Simulation summary

We ran r²SCAN+rVV10 on a C atom (in C7H5O2Ru; bonded to H, 2 C and Ru; one of 5 alike) of the adsorbed product of the step O-H* + RuCpEt(CO)2 → O-Ru(C5H5)(CO)2* + C2H6 on SiO2(101) (α-cristobalite, single SiOH: 4.9 nm⁻²) (adsorbate coverage of 0.61 per nm²) (remark: the product may have lower forms) and found that its interatomic distance between bonded C and H atoms is 1.08 Å, its d_C-C is 1.42 Å, its interatomic distance between bonded C and Ru atoms is 2.31 Å and its Δz above the uppermost heavy atom of the adsorbate-free surface is 1.3 Å.